First-principles data

BEEF-vdW on rescaled rev-vdW-DF2 geometries predicts that I substituting for one Si atom at a depth of 0.5 Å in Si/Ti-terminated C54-TiSi2(131) (cell edges a₀ < b₀ < c₀, I sits off the site in the optimized structure) (remark: the same calculation in rev-vdW-DF2 missed its lab check on pure metals; metastable, as the impurity lies lower away from the site) has a substitution energy (I taken from gaseous HI minus ½ H2, Si returned to solid Si) of 0.03 eV and a segregation energy (from the like site 4.6 Å deep, negative if this site is favored) of -2.51 eV.